First-principles data

- amorphous InGaZnO₄ quenched at 270 K/ps, In atom (with a share of the trapped electrons; neighbours O at 2.10, 2.19, 2.19 and 2.20 Å; nearest metal In at 2.80 Å; 3.04 Å from the defect) at interstitial H (charge -1; as a hydroxyl; nearest metals Zn at 2.5 Å, In at 2.7 Å, Ga at 2.9 Å, In at 3.0 Å and In at 3.0 Å): DFT (r2SCAN) (remark: not checked against measurements; a learned potential made the glass; it may ionize in a larger cell; metals trap two of the electrons, and in HSE06 such forms are almost never as stable as charge +1; without the cell's charged background, about 0.2 eV higher per unit of positive charge; with the core hole its sign may differ) initial-state In 1s core-level shift (CLS) from the mean In binding energy in the defect-free film -0.17 eV, initial-state In 1s core-level shift (CLS) from the same atom's binding energy in the pristine structure -0.13 eV